Computed values

## surface-hydroxylated m-HfO₂(-111) (2.3 OH_t and 2.3 OH_br per nm²), O atom (bonded to C, and to Hf of the surface; one of 2 alike) of intact adsorbed Cr(CO)6, coverage = 0.76/nm2
HSE06 ΔSCF on r2SCAN+rVV10 geometries results
remark: its lab check passed, but had no case like this; a bond of the surface opens
O 1s binding energy (referenced to the vacuum level of the adsorbate-free surface, calibrated to one measured line): 538.18 eV
O 1s CLS relative to the substrate component: 2.98 eV

## α-quartz SiO2(10-10) with 7.6 vicinal silanols per nm², surface O atom (bonded to H and Si, and to B of the adsorbate; donating an H bond to O; 0.1 Å below the adsorbate-free surface's top heavy atom) beside intact adsorbed BCl3, coverage 0.76 per nm²
HSE06 ΔSCF on r2SCAN+rVV10 geometries results
remark: its lab check passed, but had no case like this
O 1s binding energy (referenced to the vacuum level of the adsorbate-free surface, calibrated to one measured line): 539.67 eV
O 1s CLS relative to the substrate component: 1.58 eV